Calculated properties

half-Heusler ScAuSn
functional: r²SCAN
magnetic moment per atom: 0.0 μB per atom

KCuVO4 (space group No. 15)
functional: r²SCAN
magnetic moment per atom: 0.0 μB per atom

Ba(BF4)2 (space group No. 12)
functional: r2SCAN+rVV10
magnetic moment per atom: 0.0 μB per atom

Cs3CuAu2Sb2 (space group C2/m)
functional: r²SCAN
magnetic moment per atom: 0.0 μB per atom

SrSiF6 (space group P42/mcm)
functional: r²SCAN
magnetic moment per atom: 0.0 μB per atom

Y4ScNi2Bi (space group No. 140)
functional: r²SCAN
magnetic moment per atom: 0.0 μB per atom

MgMnV2O6 (space group P1)
functional: r2SCAN+U
magnetic moment per atom: 0.7 μB per atom

PbSn(BO3)2 (space group No. 148)
functional: r2SCAN+U
magnetic moment per atom: 0.0 μB per atom

SrCuGe (space group No. 194)
functional: r²SCAN
magnetic moment per atom: 0.0 μB per atom

Rb2Zn3S4 (space group No. 72)
functional: r2SCAN+rVV10
magnetic moment per atom: 0.0 μB per atom

LiSn2Te3 (space group No. 15)
functional: r²SCAN
magnetic moment per atom: 0.0 μB per atom

CoVO3 (space group No. 12)
functional: r2SCAN+U
magnetic moment per atom: 0.0 μB per atom

Nb3B2 (space group No. 127)
functional: r²SCAN
magnetic moment per atom: 0.0 μB per atom

Na2AuSb (space group No. 63)
functional: r2SCAN+rVV10
magnetic moment per atom: 0.0 μB per atom

Gd2ZnAl3 (space group P63/mmc)
functional: GGA-PBE
magnetic moment per atom: 0.0 μB per atom

TiO2 (space group No. 5)
functional: r2SCANh
magnetic moment per atom: 0.0 μB per atom